Calculated properties

Crystal, Space group, Case, Theory, Lattice parameter along the a axis [Å], Lattice constant b [Å], Cell parameter along the c axis [Å], Average distance from the dopant site to its 12 nearest neighbors [Å], ΔV_atom/V_atom [%]
Ir5Rh, "Amm2, orthorhombic", "Pd-on-Rh substitution, 1 out of 6", r2SCAN meta-GGA, 4.415, 2.728, 14.15, 2.735, 0.200